Computed values

HSEsol gives hexagonal Pt2Zn3Sn2 (P6_3/mmc) an electronic density of states near the Fermi level (within about 0.4 eV) of 0.226 states/eV per atom.

M06-SX predicts that orthorhombic Cs2SnBr2Cl2I2 (Fmmm) has an electron effective mass m* of 0.40 m_0.

HSE predicts that tetragonal Ba2CaMg3 (P4/mmm) has a heat of formation of -0.1 eV atom⁻¹.

PET-OMat-S (machine-learned potential) predicts that rhombohedral ordered Na0.25Li0.75AuBr2 (R-3m) has a heat of formation of -0.9 eV atom⁻¹.

HSE gives monoclinic Ag3InP2O8 (C2/m) a calculated electronic band gap of 3.0 eV.

LDA gives a neutral Mg-on-Hf antisite in MgY2HfO6 (R3) (40-atom cell) a total spin magnetic moment of the cell of 1.999 μ_B and a highest spin magnetic moment among all atomic sites of 0.180 μ_B.

GGA-PBEsol gives a (001)-cut slab of HfTi2VO8 (about 10 Å thick (on the ordered crystal's own axes), with S for the outermost O) an electronic density of states near the Fermi level (within about 0.2 eV) of 0.404 states/eV per atom, a spin polarization near E_F of 87.86 % and a highest spin magnetic moment among all atomic sites of 1.194 μ_B.

HSE predicts that orthorhombic UScS3 (Cmcm) has a highest spin magnetic moment among all atomic sites of 2.359 μ_B.

PET-OMat-S (machine-learned potential) gives a neutral cobalt vacancy defect (v(Co)) (site 3 of 3) in orthorhombic Co5Ge (Cmmm) (36-atom cell, Co-rich) an E_form of 1.6 eV.

PET-MAD-S 1.6 (machine-learned potential) gives Ra2TeH2 (I4/mmm) a bulk modulus B of 29 GPa.

r²SCAN predicts that Mn substituting for Zr (site 1 of 3) in HfZr2Co3 (P-3m1) (1 in 12) has a unit-cell edge length a of 4.495 angstrom, a lattice constant c of 11.02 angstrom, an average distance from the dopant site to its 8 nearest neighbors of 2.741 angstrom and a lattice volume change on a per-atom basis of -1.494 %.

HSEsol predicts that the (110) surface of Fe4Pt3Ni (P4/mmm) (3.8 Å film) (remark: doubtful: the cells may be in different spin or electronic states, so their differences needn't come from the stated change) has an E_vac − E_F of 4.9 eV.

r²SCAN predicts that rhombohedral Hf2CN (R3m) has a unit-cell edge length a of 3.509 angstrom and a lattice constant c of 17.07 angstrom.

HSE predicts that a tetragonal FePt5Zn4(110) slab (P4/mmm) (6.0 Å film) has a highest spin magnetic moment among all atomic sites of 3.561 μ_B.

LDA predicts that a neutral He interstitial in Sc5CuS8 (F-43m) (28-atom cell, from the pure elements) (remark: doubtful: it includes the strain energy of another functional's geometry) has an E_form of 0.3 eV.

HISS gives a two-dimensional (2D) nanosheet of orthorhombic SnTeS4 (Pmn2_1) (4 layers) a calculated electronic band gap of 1.5 eV.

HSE06+D3(BJ) predicts that a neutral lithium interstitial (Li(i)) in rhombohedral HfSeH2 (R-3m) (32-atom cell, from the pure elements) (remark: doubtful: it includes the strain energy of another functional's geometry) has an E_form of -1.5 eV.

r2SCAN+SOC predicts that a neutral zirconium-on-aluminum antisite defect (Zr(Al)) (site 1 of 8) in tetragonal Zr3NbAl12 (P4mm) (64-atom cell, from the pure elements) has an E_form of 0.8 eV.

EAM (force field) predicts that monoclinic FePdNi4 (C2/m) has an isotropic shear modulus μ (Hill approximation) of 59.06 GPa, a Young's modulus (Voigt–Reuss–Hill average) of 156.8 GPa, a ν_H of 0.328, a polycrystalline P-wave velocity of 4.968 km/s, a polycrystalline transverse sound velocity of 2.516 km/s and an elastic Debye temperature θ_D of 369.1 K.

MS-PBEl gives Mo substituting for Pt in PtIn2 (Fm-3m) (1 in 8) (remark: doubtful) an electronic density of states near the Fermi level (within about 0.4 eV) of 0.426 states/eV per atom.

GGA-PBEsol gives a rhombohedral ordered In0.8Ga0.2As0.2Sb0.8(11-20) slab (R3m) (9.0 Å film) a CBM depth below vacuum of 4.0 eV.

r²SCAN predicts that indium on the germanium site (In(Ge)) in tetragonal magnesium germanium arsenide (MgGeAs2) (I-42d) (1 in 8) has a unit-cell edge length a of 5.944 angstrom, a lattice constant c of 11.32 angstrom, an average distance from the dopant site to its 4 nearest neighbors of 2.616 angstrom and a lattice volume change on a per-atom basis of 1.499 %.

LDA gives Hg substituting for Zn in Zr4Zn2In5 (P2/m) (25% Hg) an electronic density of states near the Fermi level (within about 0.4 eV) of 0.514 states/eV per atom.

PET-OMat-S (machine-learned potential) predicts that tin on the manganese site (Sn(Mn)) in monoclinic Li2MnBr5 (Cm) (1 in 4) has an energy of substitution of 0.3 eV.

HSE predicts that an orthorhombic ordered AgCl0.5Br0.5(100) slab (Fmm2) (5.6 Å film) has a surface energy σ of 0.1 J/m².

PET-OMat-S (machine-learned potential) gives rhombohedral Fe6Mn2Co (R-3) a heat of formation of 0.0 eV atom⁻¹.

HSE predicts that a tetragonal Al2SiSe(110) slab (I-42d) (4.0 Å film) has a calculated E_g^dir of 2.067 eV.

MACE-MPA-0+D3(BJ) (machine-learned potential) gives LaPtSbO6 (P312) an elastic stiffness c44 of 51.28 GPa, a ν_H of 0.345, a polycrystalline P-wave velocity of 5.184 km/s, a polycrystalline transverse sound velocity of 2.521 km/s and an elastic Debye temperature θ_D of 349.9 K.

BEEF-vdW predicts that a tetragonal ZrPd4Zn5(110) slab (P4/mmm) (6.5 Å film) has an E_vac − E_F of 4.6 eV.

r2SCAN-L predicts that orthorhombic Ti3VO8 (Immm) has a magnetization M of 0.1 μB per atom.

GGA-PBEsol predicts that monoclinic Sr2Pt2InSn3 (Cm) has a heat of formation of -0.8 eV atom⁻¹.

Experimentally, undoped MgTe (β, wurtzite, P63mc) has a band gap of 3.49 eV (direct). rSCAN gives Ca substituting for Mg in wurtzite MgTe (P63mc) (1 in 18) a calculated widest gap in the density of states around E_F of 3.046 eV and a calculated HOMO-LUMO gap of 3.046 eV.